DFT results

According to rVV10, trigonal Na3ClI2 (P-3m1, #164) (remark: doubtful: it includes the strain energy of another functional's geometry) has a formation energy from the elements of -1.7 eV atom⁻¹.
According to DFT-PBEsol, Cd substituting for Al in B20 PtAl (P213) (1 in 16) has an a-axis length of 4.886 Å, a mean distance between the dopant and its 7 nearest neighbours of 2.727 Å and a relative change in volume per atom of 1.377 %.
According to DFT-PBE, ε-SnAg3 (Pmmn, #59) has a D(E) averaged from about 0.2 eV below to about 0.2 eV above EF of 0.273 states/eV per atom.
At the Tersoff (force field) level, a neutral Ge vacancy (site 1 of 2) in R8 Ge (R-3) (under +1% of biaxial strain in the (0001) plane, 32-atom cell, from the pure elements) shows a formation energy E_f of 2.2 eV.
According to PBE+D3(BJ), Cl incorporated on the S sublattice (next to 3 Mo) in trigonal MoTaS2Se2 (P3m1, #156) (-1.5% (0001) epitaxial strain, dopant fraction 1/8) has a D(E) averaged from about 0.4 eV below to about 0.4 eV above EF of 0.434 states/eV per atom.
At the r2SCAN+D3(BJ)-ATM level, tetragonal ordered Sc0.5Al0.5N(110) surface (P4/mmm, #123) (15.0 Å thin film) shows an E_vac − E_CBM of 2.2 eV.
At the DFT-PBE level, monoclinic NiCoSi2(100) surface (P21, #4) (13.4 Å thin film) shows a vacuum work function of 4.9 eV.
According to DFT-HSE06, an isolated sheet of HfSSe has a theoretical width of the largest electronic gap close to EF of 1.346 eV and a theoretical highest occupied to lowest unoccupied eigenvalue gap of 1.346 eV.
According to DFT-PBE, trigonal MoTaN2(10-10) surface (P-3m1, #164) (10.0 Å thin film) has a surface formation energy of 1.9 J/m².
Measurements on Mg0.5Zn0.5O (alloy) find a band gap of 4.5 eV (film). According to DFT (LDA), trigonal ordered Mg0.5Zn0.5O (P-3m1, #164) has a theoretical width of the largest electronic gap close to EF of 2.080 eV and a theoretical highest occupied to lowest unoccupied eigenvalue gap of 2.080 eV.
According to revPBE, the (11-20) surface of InGa2P2Sb (P3m1) (8.1 Å film) has a valence band maximum below the vacuum level of 4.6 eV.
According to PET-OMat-S (machine-learned potential), Mo incorporated on the Fe sublattice in tetragonal FeLiP (P4/nmm, #129) (substitution level 1/8) has a substitution energy of 1.4 eV.
According to DFT-PBEsol, a neutral P antisite on the As site (site 1 of 5) in trigonal Ga6PAs5 (P3m1, #156) (calculated in a cell of 36 atoms) has a mean outward relaxation of the nearest neighbours around the defect of -0.068 Å and a maximum change in position of a host atom of 0.074 Å.
At the optB88-vdW level, monoclinic Pb2SeSO6 (Pm, #6) shows a bulk modulus B0 of 57 GPa.
According to PET-MAD-S 1.6+D3(BJ) (machine-learned potential), Sb substituting for Se (site 2 of 5) in Mo4Se5Te3 (P3m1) (1 in 15) has a substitution energy of 1.4 eV.
At the revPBE+D3 level, monoclinic ordered Al1.5Ga0.5CO (Pm, #6) (remark: doubtful: it includes the strain energy of another functional's geometry) shows a formation energy from the elements of -0.9 eV atom⁻¹.
At the DFT-r2SCAN level, monoclinic Nb2Se3(010) surface (P21/m, #11) (5.2 Å thin film) (remark: doubtful: it includes the strain energy of another functional's geometry) shows a surface formation energy of 0.7 J/m².
According to HSE06@PBE, an isolated sheet of rhombohedral gallium(II) sulfide (GaS) (R-3m, #166) (3 layers thick) has an E_vac − E_CBM of 3.5 eV.
At the revPBE+D3(BJ) level, the (110) surface of InTe (Fm-3m) (8.7 Å film) (remark: doubtful) shows a D(E) averaged from about 0.2 eV below to about 0.2 eV above EF of 0.446 states/eV per atom.
At the DFT-PBE level, rhombohedral TaZrB2 (R-3m, #166) shows a D(E) averaged from about 0.4 eV below to about 0.4 eV above EF of 0.347 states/eV per atom.
At the DFT (LDA) level, orthorhombic InAlScYN4 (Pmm2, #25) (remark: doubtful: it includes the strain energy of another functional's geometry) shows an alloy formation enthalpy from the Pmm2 parent compounds YScIn2N4 and YScAl2N4 of 17.17 meV per atom.
At the DFT-PBEsol level, a neutral Ti vacancy (next to 4 C and 2 N) in Ti2CN (P4/mmm) (32-atom cell, from the pure elements) shows a formation energy E_f of 6.8 eV.
According to DFT-HSE06, a (010)-oriented surface of monoclinic GST (Ge2Sb2Te5) (Cm, #8) (6.1 Å thin film) has a valence band maximum below the vacuum level of 4.8 eV.
According to DFT-PBEsol, a neutral Ge vacancy (site 3 of 3) in monoclinic ordered Ge1.5Si1.5N4 (Pm, #6) (calculated in a cell of 28 atoms) has a mean outward relaxation of the nearest neighbours around the defect of 0.009 Å and a maximum change in position of a host atom of 0.214 Å.
According to DFT-PBE, monoclinic Sn4Ni3(001) surface (C2/m, #12) (5.1 Å thin film) has a surface formation energy of 0.8 J/m².
According to PET-OMat-S+D3(BJ) (machine-learned potential), a neutral Ga vacancy (site 5 of 8) in Ga8Se7S (P3m1) (48-atom cell, from the pure elements) has a formation energy E_f of 2.5 eV.
At the DFT-PBE level, the (0001) surface of TiGe (P63/mmc) (10.1 Å film) shows a theoretical E_gap of 0.0 eV.
At the PBE+D3(BJ) level, trigonal ordered Hf0.5Zr0.5S0.5Se1.5 (P3m1, #156) shows an a-axis length of 3.701 Å and a unit-cell edge length c of 11.94 Å.
In experiments on GaP (zincblende, F-43m), the electron affinity is 3.8 eV (298 K). According to DFT-PBEsol, wurtzite gallium phosphide(10-10) surface (13.3 Å thin film) has an E_vac − E_CBM of 4.0 eV.
According to rVV10, a neutral Al-on-Ni antisite in GaNi2Al (Fm-3m) (32-atom cell, from the pure elements) (remark: doubtful: it includes the strain energy of another functional's geometry) has a formation energy E_f of 1.5 eV.
At the DFT-PBEsol level, a neutral Sb antisite on the Ga site in orthorhombic ordered Ga0.5Al0.5P0.5Sb0.5 (Pmm2, #25) (calculated in a cell of 32 atoms) shows a mean outward relaxation of the nearest neighbours around the defect of 0.235 Å and a maximum change in position of a host atom of 0.444 Å.
At the DFT-PBEsol level, monoclinic Pd3TiSi3Ge (Pm, #6) shows a crystal density of 7.319 g/cm3, a mean nearest-neighbour (NN) spacing of 2.488 Å, an a-axis length of 5.867 Å, a length of lattice vector b of 3.078 Å, a unit-cell edge length c of 6.584 Å and a β angle of the conventional unit cell of 90.69 deg.